1. Ti2RuAl3 (space group P63/mmc), neutral Al vacancy, 36-atom cell: PBEsol density of states within about 0.4 eV of the Fermi energy 0.960 states/eV per atom
2. Ca2BiAs (space group P4/mmm), neutral Bi on the As site, supercell size: 32 atoms: r2SCAN+rVV10 density of states within about 0.4 eV of the Fermi energy 0.342 states/eV per atom
3. Co5Ge (space group Cmmm), neutral Co-site vacancy (site 3 of 3), supercell size: 36 atoms: HSE06 (remark: doubtful: the cells may be in different spin or electronic states, so their differences needn't come from the stated change) density of states within about 0.4 eV of the Fermi energy 0.263 states/eV per atom, spin polarization P close to the Fermi level -7.65 %, total spin magnetic moment of the cell 51.12 μB, largest local spin magnetic moment μ_spin 2.053 μB
4. Pt2Co2SiGe (space group P4mm), Ni substituting for Co, 25% Ni: r2SCAN density of states within about 0.4 eV of the Fermi energy 0.651 states/eV per atom, spin polarization P close to the Fermi level -5.24 %
5. HfTi3Se8 (space group P-3m1): rev-vdW-DF2 density of states within about 0.4 eV of the Fermi energy 0.326 states/eV per atom, ΔE_mix vs. P-3m1 HfSe2 and P-3m1 TiSe2 12.19 meV/atom
6. MnFePtNi5 (space group Pmmm), Re substituting for Mn, 1 in 4: PBEsol density of states within about 0.4 eV of the Fermi energy 0.924 states/eV per atom, spin polarization P close to the Fermi level -19.10 %, total spin magnetic moment of the cell 33.83 μB, largest local spin magnetic moment μ_spin 3.398 μB
7. Ti3VC2N2 (space group P4/mmm), Nb substituting for V, 1 in 4: r2SCAN+SOC density of states within about 0.4 eV of the Fermi energy 0.405 states/eV per atom
8. PtPd6Au (space group P4/mmm): LDA density of states within about 0.4 eV of the Fermi energy 1.598 states/eV per atom
9. Mg3GaSn4 (space group Pmmm): r2SCAN+SOC (remark: doubtful) density of states within about 0.4 eV of the Fermi energy 0.364 states/eV per atom
10. ScPtNiSn (space group F-43m), neutral Ni on the Sn site, supercell size: 32 atoms: BEEF-vdW density of states within about 0.4 eV of the Fermi energy 0.618 states/eV per atom
11. Ti2TaSb (space group P42/mmc), Hf substituting for Ta, 1 in 8: r2SCAN+SOC density of states within about 0.4 eV of the Fermi energy 1.209 states/eV per atom
12. MgYAu2 (space group P6_3/mmc), substitutional Pb on the Mg site, 1 out of 8: HSE06 density of states within about 0.4 eV of the Fermi energy 0.436 states/eV per atom
13. TiPt (space group P4/mmm), neutral Ti on the Pt site, supercell size: 32 atoms: PBEsol density of states within about 0.4 eV of the Fermi energy 1.006 states/eV per atom
14. VTaNbC3 (space group P3m1), neutral Ta-site vacancy (site 2 of 2), supercell size: 48 atoms: PBEsol density of states within about 0.4 eV of the Fermi energy 0.376 states/eV per atom
15. Hf2Zr3N5 (space group I4/mmm): SG4 density of states within about 0.4 eV of the Fermi energy 0.318 states/eV per atom
16. Mg14CuAl (space group P-6m2), neutral Al on the Mg site (next to 2 Cu and 10 Mg), supercell size: 48 atoms: r2SCAN (remark: doubtful) density of states within about 0.4 eV of the Fermi energy 0.326 states/eV per atom
17. CoNi (space group P-6m2): r2SCAN density of states within about 0.4 eV of the Fermi energy 0.917 states/eV per atom, spin polarization P close to the Fermi level -70.65 %, largest local spin magnetic moment μ_spin 1.944 μB [expt.: CoNi (Fm-3m): ordered moment = 1.8 μB (for Co, neutron diffraction)]
18. ZrCuAl (space group Imma), Hf substituting for Zr, 25% Hf: PBEsol density of states within about 0.4 eV of the Fermi energy 0.932 states/eV per atom
19. Ba4Sb3 (space group I-43d): rSCAN density of states within about 0.4 eV of the Fermi energy 0.949 states/eV per atom
20. Ni2CuS6 (space group C2/m): LDA density of states within about 0.4 eV of the Fermi energy 0.536 states/eV per atom
21. Ba3In2Sn3 (space group Cmcm): r2SCAN+SOC density of states within about 0.4 eV of the Fermi energy 0.349 states/eV per atom
22. Sr3Pd3Si (space group P-1), neutral Si self-interstitial, supercell size: 28 atoms: HSE06 density of states within about 0.4 eV of the Fermi energy 0.387 states/eV per atom
23. TaMo4Si3 (space group C2/c), neutral Si-site vacancy (next to 8 Mo and 2 Ta), supercell size: 32 atoms: PBEsol density of states within about 0.4 eV of the Fermi energy 0.630 states/eV per atom
24. CaLa5 (space group P4/mmm), Hf substituting for Ca, 1 in 4: optB88-vdW density of states within about 0.4 eV of the Fermi energy 1.574 states/eV per atom
25. MgCoSn (space group P4/nmm): HSE06 density of states within about 0.4 eV of the Fermi energy 0.253 states/eV per atom, spin polarization P close to the Fermi level 5.42 %, largest local spin magnetic moment μ_spin 2.075 μB
26. ZnWN2 (space group P63mc): r2SCAN density of states within about 0.4 eV of the Fermi energy 0.040 states/eV per atom
27. SrRh2B2 (space group Fddd): r2SCAN density of states within about 0.4 eV of the Fermi energy 0.221 states/eV per atom
28. ZrTi2VSi8 (space group Amm2), neutral Si-site vacancy (next to 4 Si, 2 Ti and 2 V), supercell size: 36 atoms: vdW-DF3-opt1 density of states within about 0.4 eV of the Fermi energy 0.338 states/eV per atom
29. Si2GeSn (space group Imm2): MS-B86bl density of states within about 0.4 eV of the Fermi energy 0.040 states/eV per atom
30. YbPdTl (space group P31m), substitutional Zr on the Yb site, 1 out of 9: PBEsol (remark: doubtful: the average over energy may be far from the value at the Fermi level itself, and can even change the other way) density of states within about 0.4 eV of the Fermi energy 3.623 states/eV per atom
31. NbWTe4 (space group P-3m1), In substituting for W, 1 in 6: rVV10 density of states within about 0.4 eV of the Fermi energy 0.700 states/eV per atom
32. W2MoVS8 (space group Imm2): GFN1-xTB (tight binding) (remark: doubtful: it relaxed to a cell whose proportions differ from the given one's by over 8%) density of states within about 0.4 eV of the Fermi energy 0.476 states/eV per atom